Calculated properties

Task: estimate the r2SCAN+rVV10 result for Ca₂InGaTe₅ (Cmc2₁).
Answer: quadrupole coupling size (Ga) 7.84 MHz and highest NQR line (Ga) 4.19 MHz

Task: estimate the r²SCAN result for Cs₂NaCrH₆ (P-3m1).
Answer: quadrupole coupling size (Na) 5.91 MHz, highest NQR line (Na) 2.96 MHz, field gradient Vzz (Cr) 0.54 ×10²¹ V/m², field gradient's asymmetry (Cr) 0.00, quadrupole coupling size (Cr) 1.97 MHz and highest NQR line (Cr) 0.986 MHz

Q: What does r2SCAN+rVV10 give for Ba₄InBi₄ (P4₂/nmc)?
A: The quadrupole coupling size (In) is 21.1 MHz, the highest NQR line (In) is 3.52 MHz, the field gradient Vzz (Bi) is 52.0 ×10²¹ V/m², the field gradient's asymmetry (Bi) is 0.16, the quadrupole coupling size (Bi) is 530 MHz and the highest NQR line (Bi) is 88.2 MHz.

Task: estimate the r²SCAN result for PtCrPaO6 (P-31c).
Answer: quadrupole coupling size (O) 8.09 MHz and highest NQR line (O) 2.32 MHz

Task: estimate the r²SCAN result for SrLa2YRu (P4/mmm).
Answer: quadrupole coupling size (La) 12.2 MHz, highest NQR line (La) 2.57 MHz, field gradient Vzz (Y) -12.0 ×10²¹ V/m², field gradient's asymmetry (Y) 0.00, field gradient Vzz (Ru) -3.97 ×10²¹ V/m² and field gradient's asymmetry (Ru) 0.00

Q: What does r²SCAN give for CrNiRh₂ (Pmmm)?
A: The quadrupole coupling size (Ni) is 11.6 MHz, the highest NQR line (Ni) is 5.88 MHz, the field gradient Vzz (Rh) is 1.18 ×10²¹ V/m² and the field gradient's asymmetry (Rh) is 0.29.

Task: estimate the r²SCAN result for NaSrNb₂O₆F (I-4m2).
Answer: quadrupole coupling size (Sr) 20.1 MHz, highest NQR line (Sr) 3.35 MHz, field gradient Vzz (Nb) 5.79 ×10²¹ V/m², field gradient's asymmetry (Nb) 0.01, quadrupole coupling size (Nb) 44.8 MHz and highest NQR line (Nb) 7.46 MHz

Q: What does r2SCAN+rVV10 give for SrHfSb₂ (R-3m)?
A: The quadrupole coupling size (Hf) is 480 MHz, the highest NQR line (Hf) is 103 MHz, the field gradient Vzz (Sb) is -3.13 ×10²¹ V/m², the field gradient's asymmetry (Sb) is 0.00, the quadrupole coupling size (Sb) is 41.1 MHz and the highest NQR line (Sb) is 12.3 MHz.

Task: estimate the r2SCAN+U result for Rb₂Co₃AcF₁₂ (R-3).
Answer: quadrupole coupling size (Co) 99.1 MHz, highest NQR line (Co) 20.5 MHz, field gradient Vzz (Ac) 37.3 ×10²¹ V/m² and field gradient's asymmetry (Ac) 0.00

Task: estimate the r2SCAN+rVV10 result for Cs₂Sb₂Se₅ (P-1).
Answer: quadrupole coupling size (Sb) 258 MHz and highest NQR line (Sb) 74.7 MHz

Q: What does r²SCAN give for K₂NaH₃ (P-3m1)?
A: The quadrupole coupling size (Na) is 1.37 MHz and the highest NQR line (Na) is 0.685 MHz.

Task: estimate the r2SCAN+U result for CsMgUF₆ (Imma).
Answer: quadrupole coupling size (Mg) 6.94 MHz and highest NQR line (Mg) 2.04 MHz

Q: What does r²SCAN give for Hf₂ZrTiN (P4/mmm)?
A: The quadrupole coupling size (Zr) is 13.3 MHz, the highest NQR line (Zr) is 3.98 MHz, the field gradient Vzz (Ti) is -7.39 ×10²¹ V/m², the field gradient's asymmetry (Ti) is 0.00, the quadrupole coupling size (Ti) is 44.1 MHz and the highest NQR line (Ti) is 9.45 MHz.

Task: estimate the r²SCAN result for CaNi₂P₄ (I4/mmm).
Answer: quadrupole coupling size (Ni) 7.09 MHz, highest NQR line (Ni) 3.54 MHz, field gradient Vzz (P) 7.15 ×10²¹ V/m² and field gradient's asymmetry (P) 0.42

Q: What does r2SCAN+rVV10 give for CsLaCl₄ (Pnma)?
A: The quadrupole coupling size (La) is 18.1 MHz and the highest NQR line (La) is 3.60 MHz.

Task: estimate the r²SCAN result for La2Pd2Al3 (C2/m).
Answer: quadrupole coupling size (Pd) 93.7 MHz and highest NQR line (Pd) 26.5 MHz

Q: What does r²SCAN give for Hf₂TiPd₃ (Cmmm)?
A: The quadrupole coupling size (Ti) is 9.41 MHz and the highest NQR line (Ti) is 1.87 MHz.

Q: What does r²SCAN give for KBaOsO₄ (I4mm)?
A: The quadrupole coupling size (Ba) is 4.15 MHz and the highest NQR line (Ba) is 2.08 MHz.

Task: estimate the r2SCAN+U result for SrIn₂UBr₈ (P-1).
Answer: quadrupole coupling size (In) 135 MHz and highest NQR line (In) 21.6 MHz

Task: estimate the r²SCAN result for Ti2Rh3Zn (P4/mmm).
Answer: quadrupole coupling size (Zn) 2.87 MHz and highest NQR line (Zn) 0.861 MHz

Q: What does r²SCAN give for CaLa2Pd (Cmcm)?
A: The quadrupole coupling size (La) is 34.8 MHz, the highest NQR line (La) is 6.82 MHz, the field gradient Vzz (Pd) is 8.13 ×10²¹ V/m², the field gradient's asymmetry (Pd) is 0.92, the quadrupole coupling size (Pd) is 130 MHz and the highest NQR line (Pd) is 34.8 MHz.

Q: What does r2SCAN+rVV10 give for Magnus's green salt (diamminedichloroplatinum(II))?
A: The quadrupole coupling size (Cl) is 39.2 MHz and the highest NQR line (Cl) is 19.6 MHz.

Task: estimate the r2SCAN+U result for CaLaMnMoO₆ (Pc).
Answer: quadrupole coupling size (La) 60.3 MHz, highest NQR line (La) 12.9 MHz, field gradient Vzz (Mn) 3.28 ×10²¹ V/m², field gradient's asymmetry (Mn) 0.36, quadrupole coupling size (Mn) 26.1 MHz and highest NQR line (Mn) 7.65 MHz

Q: What does r²SCAN give for K₂SrF₄ (Pbam)?
A: The quadrupole coupling size (Sr) is 52.7 MHz and the highest NQR line (Sr) is 8.79 MHz.

Task: estimate the r²SCAN result for MgNiIr₂ (C2/m).
Answer: quadrupole coupling size (Ni) 6.08 MHz and highest NQR line (Ni) 3.15 MHz

Q: What does r²SCAN give for Mn3Co4Ga (I4/mmm)?
A: The quadrupole coupling size (Ga) is 0.601 MHz and the highest NQR line (Ga) is 0.300 MHz.

Task: estimate the r²SCAN result for SrMgAl (Pnma).
Answer: quadrupole coupling size (Mg) 2.23 MHz, highest NQR line (Mg) 0.660 MHz, field gradient Vzz (Al) 0.95 ×10²¹ V/m², field gradient's asymmetry (Al) 0.79, quadrupole coupling size (Al) 3.37 MHz and highest NQR line (Al) 0.924 MHz

Q: What does r2SCAN+rVV10 give for LaBiS₃ (P2₁/m)?
A: The quadrupole coupling size (Bi) is 130 MHz and the highest NQR line (Bi) is 21.6 MHz.

Task: estimate the r²SCAN result for Sr3Zn2Ga (P4/mmm).
Answer: quadrupole coupling size (Ga) 12.8 MHz and highest NQR line (Ga) 6.39 MHz

Q: What does r²SCAN give for LaZn2Ga (P63/mmc)?
A: The quadrupole coupling size (Zn) is 4.58 MHz, the highest NQR line (Zn) is 1.37 MHz, the field gradient Vzz (Ga) is -2.20 ×10²¹ V/m², the field gradient's asymmetry (Ga) is 0.00, the quadrupole coupling size (Ga) is 9.11 MHz and the highest NQR line (Ga) is 4.56 MHz.

Q: What does r²SCAN give for Ti₂CoB₂ (P4/mbm)?
A: The quadrupole coupling size (Co) is 36.7 MHz, the highest NQR line (Co) is 7.86 MHz, the field gradient Vzz (B) is 0.26 ×10²¹ V/m², the field gradient's asymmetry (B) is 0.69, the quadrupole coupling size (B) is 0.259 MHz and the highest NQR line (B) is 0.140 MHz.

Q: What does r²SCAN give for Cr₂NiIr₂ (C2/m)?
A: The quadrupole coupling size (Ni) is 6.49 MHz and the highest NQR line (Ni) is 3.34 MHz.